DFT results

formula; system; theory; remark; result
(0001) surface of wurtzite CoO bearing 5.7 bridging OH groups per square nanometre, representing cobalt native oxide; "reaction O-H* + Ru(EtCp)2 → O-Ru(EtCp)* + EtCpH (Ru(EtCp)2 = bis(ethylcyclopentadienyl)ruthenium) at a full inhibitor layer of butylphosphonic acid (bound by BuPO3H2 → PC4H10O3* + H*; 2.8 per nm²), 1.40 nm² cell"; r²SCAN+rVV10; "not checked against measurements; an unconfirmed saddle"; "transition-state energy relative to the separated reactants 3.35 eV; E_a from the adsorbed state 4.34 eV; ΔE‡ shift of the TS level by the inhibitor (inhibited − uninhibited, best site on each) 2.52 eV"
bare Cu(100); "MoCl5 adsorbed on a full inhibitor layer of (dimethylamino)trimethylsilane (bound by SiMe3(NMe2) → SiC5H14N* + ½ H2; 2.0 per nm²), less one molecule per cell,, 1.01 nm² cell"; transition-state theory on r²SCAN+rVV10; "not checked against measurements; with estimated vibrations"; "Arrhenius desorption activation energy of the intact molecule at 400 °C 4.65 eV; log₁₀ of the Arrhenius prefactor for desorption of the intact molecule, in s⁻¹, at 400 °C 17.6; log10 of the rate constant for non-dissociative desorption in s⁻¹ at 250 °C -27.2; log10 of the rate constant for non-dissociative desorption in s⁻¹ at 400 °C -17.2; log10 of the rate constant for non-dissociative desorption in s⁻¹ at 550 °C -10.9"
amorphous HfO2 with 6.7 OH/nm² after Mo(cht)(CO)3 → Mo(cht)(CO)2* + CO; reaction Mo(cht)(CO)2* + H2 → Mo(cht)(CO)(H2)* + CO (with further changes of bonds), 1.19 nm² cell, gas at 10 Pa; transition-state theory on optB88-vdW//r²SCAN+rVV10; "not checked against measurements; a higher saddle may lie on the way; a lower path may exist; one patch of a glass that a learned potential made; the precursor's own reaction is doubtful; the reference surface relaxed to a lower form; the surface rearranged as it relaxed; with estimated vibrations"; lg(k/s⁻¹) for the reaction starting from the adsorbed state, 250 °C -13.7
Ru(0001), with a quarter layer of O in hcp hollows (2×2); "MoO2Cl2 adsorbed on a full inhibitor layer of butanethiol (bound by BuSH → C4H9S* + ½ H2; 5.7 per nm²), 1.76 nm² cell, gas at 10 Pa"; transition-state theory on rev-vdW-DF2//r²SCAN+rVV10; "not checked against measurements; with estimated vibrations"; log10 of the equilibrium fractional coverage by the intact molecule at 400 °C, ignoring reactions -9.6
amorphous Al2O3 with 7.2 OH/nm²; "reaction [C8H17O3P]H* + MoCl5 → [C8H17O3P]MoCl4* + HCl at a full inhibitor layer of octylphosphonic acid (bound by OctPO3H2 → OctPO3H2*; 4.5 per nm²), less one molecule per cell,, 1.11 nm² cell, gas at 10 Pa"; transition-state theory on r²SCAN+rVV10; "not checked against measurements; from a constrained structure, not a true saddle; one patch of a glass that a learned potential made; the products lie above the transition state; the reference layer relaxed to a lower form; the slab has a lower form; with estimated vibrations"; "Arrhenius activation energy of the reaction from the adsorbed state at 400 °C 0.18 eV; log10 of the prefactor of the reaction from the adsorbed state in s⁻¹ at 400 °C 10.3; lg(k/s⁻¹) for the reaction starting from the adsorbed state, 400 °C 9.0; log10 of the fraction of impinging molecules that react at 400 °C -0.8"
W (110), bare; "reaction AlMe2(OiPr) → AlC4H10O* + CH3* (AlMe2(OiPr) = isopropoxodimethylaluminium) at a full inhibitor layer of aniline (bound by aniline → C6H6N* + ½ H2; 2.7 per nm²), less one molecule per cell,, 1.48 nm² cell"; r²SCAN+rVV10; -; "d(Al–C) of the reacting pair at the TS 2.39 Å; d(Al–W) of the reacting pair at the TS 2.71 Å; d(C–W) of the reacting pair at the TS 2.33 Å"
amorphous WO3 with an OH density of 4.1 nm⁻², as a model of native W oxide; "reaction O-[C5H13O2Si]* + HfCl4 → O-HfCl3* + [C5H13O2Si]Cl at a full inhibitor layer of trimethoxy(propyl)silane (bound by Si(nPr)(OMe)3 + H* → SiC5H13O2* + CH4O; 2.0 per nm²), less one molecule per cell,, 1.46 nm² cell"; optB88-vdW//r²SCAN+rVV10; "not checked against measurements; one patch of a glass that a learned potential made; the by-product is still bonded"; reaction energy from separated reactants to an intermediate with the byproduct still bound 0.81 eV
Si0.5Ge0.5(100) with Si–Ge dimers each carrying OH on the Si and H on the Ge, the OH alternating sides along the row; inhibitor layer of butanethiol (bound by BuSH → C4H9S* + H*, opening a bond of the surface), 1.22 nm² cell; ωB97M-V//r²SCAN+rVV10; "r2SCAN+rVV10 missed its lab check on layers' densities and losses; this layer may not form"; differential adsorption reaction energy per molecule, 0 → 0.8 molecules/nm² (negative = exothermic) -1.07 eV
amorphous SiO2 with 4.1 OH/nm²; "reaction O-[C10H23Si]* + HfCl4 → O-HfCl3* + [C10H23Si]Cl at a full inhibitor layer of (dimethylamino)dimethyl(octyl)silane (bound by SiMe2(nOct)(NMe2) + H* → SiC10H23* + C2H7N; 2.8 per nm²), 1.45 nm² cell, gas at 10 Pa"; transition-state theory on rev-vdW-DF2//r²SCAN+rVV10; "not checked against measurements; an unconfirmed saddle; one patch of a glass that a learned potential made; the slab has a lower form; with estimated vibrations"; lg(k/s⁻¹) for the reaction starting from the adsorbed state, 250 °C -10.9
hydroxylated wurtzite ZnO(0001) (5.6 bridging OH/nm²); "reaction O-[C3H9Si]* + Hf(NMe2)4 → O-Hf(NMe2)3* + [C3H9Si]NMe2 (Hf(NMe2)4 = tetrakis(dimethylamido)hafnium) at a full inhibitor layer of (dimethylamino)trimethylsilane (bound by SiMe3(NMe2) + H* → SiC3H9* + C2H7N; 2.8 per nm²), 1.44 nm² cell, gas at 10 Pa"; transition-state theory on HSE06-D3(BJ)//r²SCAN+rVV10; "not checked against measurements; a higher saddle may lie on the way; from a constrained structure, not a true saddle; the polar slab has an unscreened field; the separated products may be too high; with estimated vibrations"; "lg(r_net / s⁻¹) per site, competing pathways excluded, T = 150 °C -38.0; lg(r_net / s⁻¹) per site, competing pathways excluded, T = 250 °C -32.2; lg(r_net / s⁻¹) per site, competing pathways excluded, T = 350 °C -28.3"
amorphous MoO3, OH coverage 4.1 nm⁻² (native MoOx model); "reaction Ru(EtCp)2 → C14H17Ru* + H* (by C-H scission; Ru(EtCp)2 = bis(ethylcyclopentadienyl)ruthenium) at a full inhibitor layer of bis(dimethylamino)dimethylsilane (bound by SiMe2(NMe2)2 + H* → SiC4H12N* + C2H7N; 2.0 per nm²), 1.46 nm² cell"; r²SCAN+rVV10; "not checked against measurements; one patch of a glass that a learned potential made"; final-state energy with products adsorbed, relative to reactants at infinite separation -0.25 eV
bare TiN(100) slab; "reaction C2H5S* + H2 → C2H6S + H* at a full inhibitor layer of diethyl sulfide (bound by Et2S → C2H5S* + C2H5*; 2.2 per nm²), 1.78 nm² cell"; r²SCAN+rVV10; -; "H–S separation at the saddle point for the bond that forms 1.42 Å; H-H separation in the transition state, bond broken in the reaction 1.43 Å; shorter of the two scissile sulfur–titanium bond distances at the transition state 2.64 Å; longer of the two scissile S–Ti bond lengths in the TS geometry 3.29 Å; minimum possible magnitude of the transition state's imaginary frequency 58 1/cm; zero-point correction to the activation energy measured from the separated reactants 0.09 eV"
Rh (111), bare; "reaction MoCl5 → MoCl4* + Cl* at a full inhibitor layer of butanethiol (bound by BuSH → C4H9S* + ½ H2; 7.0 per nm²), 0.99 nm² cell, gas at 10 Pa"; transition-state theory on optB88-vdW//r²SCAN+rVV10; "not checked against measurements; a structure isn't fully relaxed; a surface atom is drawn up, over an unknown barrier; from a constrained structure, not a true saddle; its electronic state is in doubt; r2SCAN+rVV10's magnetism here may be an artefact; the adsorbed precursor is ionized, so this holds only at about one per cell; with estimated vibrations"; lg(k/s⁻¹) for the reaction starting from the adsorbed state, 400 °C -23.7
bare cubic TaN(100), distorted; reaction RuCpEt(CO)2 → Ru(C5H5)(CO)2* + Et* (RuCpEt(CO)2 = dicarbonyl(cyclopentadienyl)(ethyl)ruthenium), 1.54 nm² cell; rev-vdW-DF2//r²SCAN+rVV10; "r2SCAN+rVV10 missed its lab check on barriers; a structure isn't fully relaxed; its electronic state is in doubt; the ideal slab's distortion is peculiar to this cell"; "E_a from the adsorbed state 0.58 eV; transition-state energy relative to the separated reactants -1.95 eV"
Mo (110), bare; inhibitor layer of benzenethiol (bound by PhSH → C6H5S* + ½ H2), 1.54 nm² cell; optB88-vdW//r²SCAN+rVV10; r2SCAN+rVV10 missed its lab check on layers' densities and losses; differential adsorption reaction energy per molecule, 0 → 0.7 molecules/nm² (negative = exothermic) -4.33 eV
F/NH-terminated amorphous Si3N4 (4.3 F nm⁻², 4.3 NH nm⁻²); "reaction Hf(NEtMe)4 → Hf(NEtMe)3* + NEtMe* (opening one of the surface's Si-N bonds; Hf(NEtMe)4 = tetrakis(ethylmethylamido)hafnium), 1.16 nm² cell"; optB88-vdW//r²SCAN+rVV10; "not checked against measurements; its edge-sharing tetrahedra may be unusually reactive; one patch of a glass that a learned potential made; the slab has a lower form"; final-state energy with products adsorbed, relative to reactants at infinite separation -1.77 eV
Co (0001), bare; "reaction CoCp2 → C10H9Co* + H* (by C-H scission; CoCp2 = bis(cyclopentadienyl)cobalt) at a full inhibitor layer of acetic acid (bound by AcOH → C2H3O2* + ½ H2; 6.8 per nm²), 1.47 nm² cell"; r²SCAN+rVV10; "not checked against measurements; the inhibitors move aside, over an unknown barrier"; final-state energy with products adsorbed, relative to reactants at infinite separation 1.71 eV
hydroxylated rutile SnO2(110), with 4.7 terminal OH and 4.7 bridging OH per nm²; "bis(ethylcyclopentadienyl)ruthenium adsorbed on a full inhibitor layer of (dimethylamino)trimethylsilane (bound by SiMe3(NMe2) + H* → SiC3H9* + C2H7N; 2.3 per nm²), less one molecule per cell,, 1.29 nm² cell"; transition-state theory on r²SCAN+rVV10; "not checked against measurements; sensitive to the slab's thickness; with estimated vibrations"; "Arrhenius desorption activation energy of the intact molecule at 250 °C 0.87 eV; log₁₀ of the Arrhenius prefactor for desorption of the intact molecule, in s⁻¹, at 250 °C 18.2; log10 of the rate constant for non-dissociative desorption in s⁻¹ at 150 °C 7.8; log10 of the rate constant for non-dissociative desorption in s⁻¹ at 250 °C 9.8; log10 of the rate constant for non-dissociative desorption in s⁻¹ at 350 °C 11.2"
amorphous TiO2 with 4.1 OH per nm², carrying the product of O-H* + Ru(dmpd)2 → O-Ru(dmpd)* + Hdmpd; reaction Ru(dmpd)* + H2 → RuH(dmpd)* + H* (with that H on an atom that held the fragment), 1.46 nm² cell, gas at 10 Pa; transition-state theory on HSE06-D3(BJ)//r²SCAN+rVV10; "not checked against measurements; one patch of a glass that a learned potential made; the precursor's own reaction is doubtful"; "Arrhenius activation energy of the reaction from the adsorbed state at 250 °C 0.55 eV; lg(k/s⁻¹) for the reaction starting from the adsorbed state, 250 °C 7.4; log10 of the reverse rate constant in s⁻¹ at 250 °C 7.0; log10 of the forward rate per site in s⁻¹ at 250 °C, ignoring the reverse reaction 1.5"
bare Mo(110) versus β-Si3N4(0001) with 6.0 Cl and 6.0 NH per nm²; initial uptake of MoCl5 with no inhibitor, precursor at 10 Pa; transition-state theory on rev-vdW-DF2//r²SCAN+rVV10 (no better than guessing on published processes); "this method missed its lab check on sticking probabilities; first steps on ideal surfaces, not a film's selectivity; the limits are for a further step that takes 1 s or no time; this approach missed its lab check on selectivity; uptake on Mo(110) may be too high"; "lower limit of log10 of the uptake rate on Mo(110) over that on chlorinated Si3N4 (550 °C) 13.8; upper limit of log10 of the uptake rate on Mo(110) over that on chlorinated Si3N4 (550 °C) 15.3"
hydroxyl-covered hexagonal La2O3(0001) (OH coverage 10.0 nm⁻²); "reaction [C4H9S]* + Hf(NMe2)4 → NMe2* + [C4H9S]Hf(NMe2)3 (Hf(NMe2)4 = tetrakis(dimethylamido)hafnium) at a full inhibitor layer of butanethiol (bound by BuSH + OH* → C4H9S* + H2O; 5.8 per nm²), less one molecule per cell,, 1.20 nm² cell"; HSE06-D3(BJ)//r²SCAN+rVV10; "not checked against measurements; from a constrained structure, not a true saddle; other bonds change too; the slab has a lower form; the surface has many forms, and lower ones may exist"; "transition-state energy relative to the separated reactants 3.51 eV; E_a from the adsorbed state 4.25 eV"
clean WC(0001) (W-terminated); "HfCl4 adsorbed on a full inhibitor layer of (dimethylamino)trimethylsilane (bound by SiMe3(NMe2) → SiC4H12N* + CH3*; 1.1 per nm²), 0.88 nm² cell, gas at 10 Pa"; transition-state theory on r²SCAN+rVV10; "not checked against measurements; with estimated vibrations"; log10 of the equilibrium fractional coverage by the intact molecule at 250 °C, ignoring reactions 0.0